At the DFT-r2SCAN level, Sr2CaPtAsTe2 in P6_3/mmc shows a density of 5.97 g/cm³, an energy above competing phases of 80 meV/atom, a cohesive energy of 4.26 eV/atom and a states at Fermi level of 0.37 per eV per atom.